Calculated properties

Mg5PbNb2Ir8 (space group Fmm2) (close pair) was studied in GGA-PBEsol (remark: doubtful: the average over energy may be far from the value at the Fermi level itself, and can even change the other way), where its mean density of states in a window of roughly ±0.4 eV centred on E_F equals 0.383 states/eV per atom.

ZrTiCu2Si4 (space group P4mm) was studied in LDA, where its mean density of states in a window of roughly ±0.4 eV centred on E_F equals 0.407 states/eV per atom.

Within vdW-DF, neutral antisite Co on the Fe sublattice (CoFe) in BaFeCoP2 (space group I-4m2) (25-atom cell) is found to have a mean density of states in a window of roughly ±0.4 eV centred on E_F of 0.644 states/eV per atom.

Within HSE, a neutral Ir vacancy defect (VIr) (site 3 of 3) in La4Ir3Cu (space group Pmm2) (32-atom cell) is found to have a mean density of states in a window of roughly ±0.4 eV centred on E_F of 0.517 states/eV per atom.

Within r2SCAN+rVV10, Co-site Cu (CuCo) in Ir4CoAl5 (space group P4/mmm) (1 in 4) is found to have a mean density of states in a window of roughly ±0.4 eV centred on E_F of 0.189 states/eV per atom, an electron spin polarization in an energy window around E_F of 13.37 %, a net magnetic moment of the simulation cell (spin only) of 3.228 μB and a largest local spin magnetic moment μ_spin of 1.127 μB.

Within HSE, Mo-site Al (AlMo) in MoP2 (space group Cmc2_1) (1 in 12) is found to have a mean density of states in a window of roughly ±0.4 eV centred on E_F of 0.129 states/eV per atom.

Within r²SCAN, a neutral Bi-on-Ca antisite (site 2 of 2) in Ca8BiSb5 (space group I-4) (28-atom cell) is found to have a mean density of states in a window of roughly ±0.4 eV centred on E_F of 0.535 states/eV per atom.

Ir-site Ag (AgIr) in Y4IrIn (space group F-43m) (1 in 4) was studied in HSE, where its mean density of states in a window of roughly ±0.4 eV centred on E_F equals 0.652 states/eV per atom.

Within MS-B86bl, HfZrW4 (space group F-43m) is found to have a mean density of states in a window of roughly ±0.4 eV centred on E_F of 0.457 states/eV per atom.

Neutral antisite Mg on the Ca sublattice (MgCa) in CaMgIn (space group P31m) (27-atom cell) was studied in BEEF-vdW, where its mean density of states in a window of roughly ±0.4 eV centred on E_F equals 0.558 states/eV per atom.

CdPtRh2O6 (space group Cmmm) was studied in HSE, where its mean density of states in a window of roughly ±0.4 eV centred on E_F equals 0.380 states/eV per atom.

IrSn2 (space group Fm-3m) was studied in vdW-DF3-opt2, where its mean density of states in a window of roughly ±0.4 eV centred on E_F equals 0.461 states/eV per atom.

Nb2VCr (space group C2) was studied in rVV10, where its mean density of states in a window of roughly ±0.4 eV centred on E_F equals 1.125 states/eV per atom.

Within GGA-PBEsol, a neutral Cu vacancy defect (VCu) in SrCuGe (space group P4/nmm) (24-atom cell) is found to have a mean density of states in a window of roughly ±0.4 eV centred on E_F of 0.558 states/eV per atom.

TiMo2Mn (space group F-43m) was studied in GGA-PBEsol, where its mean density of states in a window of roughly ±0.4 eV centred on E_F equals 0.706 states/eV per atom.

Within r2SCAN+rVV10, Zr2NbRh (space group P4/mmm) is found to have a mean density of states in a window of roughly ±0.4 eV centred on E_F of 0.934 states/eV per atom.

Within LDA, Heusler-type Mn3Si is found to have a mean density of states in a window of roughly ±0.4 eV centred on E_F of 1.118 states/eV per atom, an electron spin polarization in an energy window around E_F of 47.33 % and a largest local spin magnetic moment μ_spin of 1.816 μB. When it is measured, the ordered moment is 1.72 μB (DO3, for Mn, B site).

Sn-site Zn (ZnSn) (5-fold site) in Ca2Pt4AuSn3 (space group C222) (1 in 9) was studied in r²SCAN, where its mean density of states in a window of roughly ±0.4 eV centred on E_F equals 0.407 states/eV per atom.

Within HSE, Ti2NbAl3 (space group Cmmm) is found to have a mean density of states in a window of roughly ±0.4 eV centred on E_F of 0.469 states/eV per atom.

BeCu3S4 (space group P-43m) was studied in LDA, where its mean density of states in a window of roughly ±0.4 eV centred on E_F equals 0.598 states/eV per atom.

MnPd3 (space group P6_3/mmc) was studied in GGA-PBEsol, where its mean density of states in a window of roughly ±0.4 eV centred on E_F equals 1.054 states/eV per atom, its electron spin polarization in an energy window around E_F equals 13.68 % and its largest local spin magnetic moment μ_spin equals 3.941 μB. Experimentally, MnPd3 (phase not stated) has an ordered moment of 4 μB (for Mn, neutron diffraction).

Sr2Pd5P2 (space group P4/mmm) was studied in GGA-PBEsol, where its mean density of states in a window of roughly ±0.4 eV centred on E_F equals 0.371 states/eV per atom.

Zn-site Hg (HgZn) in Ti3WZn2 (space group P4/mmm) (1 in 8) was studied in vdW-DF2, where its mean density of states in a window of roughly ±0.4 eV centred on E_F equals 0.909 states/eV per atom.

Hf2CSb (space group R-3m) was studied in GGA-PBEsol, where its mean density of states in a window of roughly ±0.4 eV centred on E_F equals 0.560 states/eV per atom.

Within r²SCAN, Ga-site Ta (TaGa) in β-CoGa (1 in 16) is found to have a mean density of states in a window of roughly ±0.4 eV centred on E_F of 0.477 states/eV per atom, an electron spin polarization in an energy window around E_F of 13.55 %, a net magnetic moment of the simulation cell (spin only) of 7.995 μB and a largest local spin magnetic moment μ_spin of 0.720 μB.

Ni-site Pt (PtNi) (site 2 of 3) in Ni5Al (space group Cmmm) (1 in 30) was studied in r²SCAN, where its mean density of states in a window of roughly ±0.4 eV centred on E_F equals 0.830 states/eV per atom, its electron spin polarization in an energy window around E_F equals -53.43 %, its net magnetic moment of the simulation cell (spin only) equals 13.29 μB and its largest local spin magnetic moment μ_spin equals 0.558 μB.

Within r2SCAN+D3(BJ)-ATM, Sc3Pt7Si4 (space group P-1) is found to have a mean density of states in a window of roughly ±0.4 eV centred on E_F of 0.412 states/eV per atom.

Within LDA, a neutral Nb vacancy defect (VNb) in K3TiNb2O9 (space group P-3m1) (30-atom cell) is found to have a mean density of states in a window of roughly ±0.4 eV centred on E_F of 0.396 states/eV per atom.

Within r²SCAN, Zn substituting for Ag (6-fold site) in YAg5 (space group F-43m) (1 in 20) is found to have a mean density of states in a window of roughly ±0.4 eV centred on E_F of 0.456 states/eV per atom.

Within r²SCAN, Au substituting for Pt in PtNiGe2 (space group P21/m) (25% Au) is found to have a mean density of states in a window of roughly ±0.4 eV centred on E_F of 0.350 states/eV per atom.

Ge-site As (AsGe) in Ru4GeSi3 (space group P4/mmm) (1 in 4) was studied in r²SCAN, where its mean density of states in a window of roughly ±0.4 eV centred on E_F equals 0.190 states/eV per atom.

Pd substituting for Ru (site 3 of 4) in Ti2NbRu3 (space group P4/mmm) (8.33% Pd) was studied in GGA-PBEsol, where its mean density of states in a window of roughly ±0.4 eV centred on E_F equals 0.755 states/eV per atom.